First-principles data

pristine TiN(100), H2 adsorbed on a full inhibitor layer of 1,3-dimethylimidazol-2-ylidene (bound by IMe → C5H7N2* + ½ H2; 3.4 per nm²), 1.78 nm² supercell / r²SCAN+rVV10 / minimum distance between hydrogen atoms of the molecule and surface hydrogen atoms: 2.38 Å / net charge of the adsorbed molecule by Bader charge analysis: -0.01 e
hydrogen-passivated Si0.5Ge0.5(100)-(2×1) surface with a single H on every dimer atom, reaction Ge-H* + SiCl4 → Ge-Cl* + SiHCl3, 1.22 nm² supercell / HSE06-D3(BJ)//r²SCAN+rVV10 (remark: r2SCAN+rVV10 missed its lab check on barriers; one random arrangement of the alloy) / E_TS − E_IS, with the adsorbed state as initial state (IS): 1.48 eV / transition-state level, with the zero of energy at the separated reactants: 0.99 eV
clean Cu(111) surface, reaction Ru(tmm)(CO)3 → Ru(tmm)(CO)2* + CO* (Ru(tmm)(CO)3 = tricarbonyl(trimethylenemethane)ruthenium), lateral cell area 0.88 nm², under 10 Pa of gas / transition-state theory on r²SCAN+rVV10 (remark: this method missed its lab check on sticking probabilities; a lower, reacted state exists; an approximate top, which may be no true saddle) / Arrhenius activation energy referenced to the adsorbed state at 250 °C: 0.09 eV / log10 of the first-order pre-exponential factor for reaction of the adsorbed species in s⁻¹ at 250 °C: 13.4 / log10 k_fwd (k_fwd in s⁻¹, adsorbed reactant) at 250 °C: 12.5 / log k_b (base 10, backward reaction, s⁻¹) at 250 °C: 2.1 / log10 of the gross forward rate per site in s⁻¹ at 250 °C, not corrected for the reverse reaction: 4.1
bare Mo(110), reaction [C3H4F3S]* + MoO2Cl2 → Cl* + [C3H4F3S]MoO2Cl* at a full inhibitor layer of CF3C2H4SH (bound by CF3C2H4SH → C3H4SF3* + ½ H2; 5.9 per nm²), less one molecule per cell,, 1.54 nm² cell / optB88-vdW//r²SCAN+rVV10 (remark: not checked against measurements; from a constrained structure, not a true saddle; the reference layer relaxed to a lower form; the top may be a constrained point on the way into the layer) / transition-state level, with the zero of energy at the separated reactants: 0.70 eV
(2×1) oxygen-covered W(110) surface (½ ML in threefold sites), tetrakis(ethylmethylamido)hafnium adsorbed, 1.13 nm² supercell / r²SCAN+rVV10 (remark: crowded by its periodic images) / nearest-neighbour distance from the molecule's Hf to surface W: 3.24 Å
amorphous HfO2 with 6.7 OH per nm², tetrakis(dimethylamido)hafnium adsorbed on a full inhibitor layer of butanoic acid (bound by nPrCOOH + OH* → C4H7O2* + H2O; 5.0 per nm²), 1.19 nm² cell / rev-vdW-DF2//r²SCAN+rVV10 (remark: not checked against measurements; one patch of a glass that a learned potential made) / adsorption energy for molecular (undissociated) adsorption, negative if favorable: -0.63 eV
amorphous SiO2 with 4.1 OH per nm², reaction O-[C3H9Si]* + Cu(dmap)2 → O-Cu(dmap)* + [C3H9Si]dmap (Cu(dmap)2 = bis(1-dimethylamino-2-propoxo)copper) at a full inhibitor layer of (dimethylamino)trimethylsilane (bound by SiMe3(NMe2) + H* → SiC3H9* + C2H7N; 2.8 per nm²), 1.45 nm² cell / r²SCAN+rVV10 (remark: not checked against measurements; an unconfirmed saddle; crowded by its periodic images; one patch of a glass that a learned potential made; the slab has a lower form) / E_TS − E_IS, with the adsorbed state as initial state (IS): 2.37 eV
a-Al2O3 with a surface OH coverage of 7.2 per nm², bis(acetylacetonato)dioxomolybdenum adsorbed on a full inhibitor layer of acetic acid (bound by AcOH + OH* → C2H3O2* + H2O; 5.4 per nm²), lateral cell area 1.11 nm², under 10 Pa of gas / transition-state theory on r²SCAN+rVV10 (remark: not checked against measurements; crowded by its periodic images; one patch of a glass that a learned potential made; the reference layer relaxed to a lower form; the slab has a lower form; with estimated vibrations) / base-10 logarithm of the equilibrium fractional coverage of the intact adsorbate at 250 °C, without reactions: -6.0
H-covered Ru(0001) (1 ML, fcc sites), reaction Hf(NEtMe)4 → C12H31HfN4* + H* (by C-H scission; Hf(NEtMe)4 = tetrakis(ethylmethylamido)hafnium), 1.01 nm² supercell / r²SCAN+rVV10 (remark: not checked against measurements) / E(adsorbed products) − E(separated reactants), with the surface annealed: -0.79 eV
pristine cubic TaN(100), distorted, MoO2Cl2 adsorbed on a full inhibitor layer of bis(dimethylamino)dimethylsilane (bound by SiMe2(NMe2)2 → SiC4H12N* + C2H6N*; 1.3 per nm²), 1.54 nm² supercell / r²SCAN+rVV10 (remark: not checked against measurements; includes a rearrangement of the surface; its electronic state is in doubt; the ideal slab's distortion is peculiar to this cell) / adsorption energy for molecular (undissociated) adsorption, negative if favorable: -5.42 eV